First-principles data

| formula | symmetry | functional | result |
|---|---|---|---|
| V12Zn3Ge | Pmmm | r²SCAN | energy above hull (E_hull) 36 meV atom⁻¹ |
| ScMnGa4 | Pmma | r²SCAN | energy above hull (E_hull) 31 meV atom⁻¹; electronic DOS g(E_F) 0.38 per eV per atom; bare electronic specific heat coefficient γ 5.34 mJ/(mol K²) |
| CsV2MoO8 | P-1 | r2SCAN+U | energy above hull (E_hull) 19 meV atom⁻¹ |
| NiPdI4 | C2/m | r2SCAN+U+rVV10 | energy above hull (E_hull) 67 meV atom⁻¹; volumetric mass density 5.89 g/cc; formation enthalpy with spin-orbit coupling -0.197 eV/atom |
| MgIn19 | P4/mmm | r²SCAN | energy above hull (E_hull) 22 meV atom⁻¹ |
| La2Ag3 | Cmcm | r²SCAN | energy above hull (E_hull) 17 meV atom⁻¹; E_coh 3.56 eV/atom; electronic DOS g(E_F) 0.84 per eV per atom; bare electronic specific heat coefficient γ 9.90 mJ/(mol K²); volumetric mass density 7.56 g/cc |
| CaIn6Ga2 | C2/m | r²SCAN | energy above hull (E_hull) 95 meV atom⁻¹ |
| CoRhTaO6 | P42nm | r2SCAN+U | energy above hull (E_hull) 78 meV atom⁻¹; electronic DOS g(E_F) 0.06 per eV per atom; bare electronic specific heat coefficient γ 1.35 mJ/(mol K²); volumetric mass density 7.84 g/cc; formation enthalpy with spin-orbit coupling -1.857 eV/atom |
| MgIn12Sn3 | P4/mmm | r²SCAN | energy above hull (E_hull) 69 meV atom⁻¹ |
| La2Y2Ge2N | I4/mmm | r²SCAN | energy above hull (E_hull) 2 meV atom⁻¹; E_coh 5.32 eV/atom; electronic DOS g(E_F) 0.33 per eV per atom; bare electronic specific heat coefficient γ 5.39 mJ/(mol K²) |
| Y3Zn2In | P4/mmm | r²SCAN | energy above hull (E_hull) 16 meV atom⁻¹; E_coh 3.42 eV/atom; electronic DOS g(E_F) 0.66 per eV per atom; bare electronic specific heat coefficient γ 9.36 mJ/(mol K²) |
| VW2Al | Ama2 | r²SCAN | energy above hull (E_hull) 18 meV atom⁻¹ |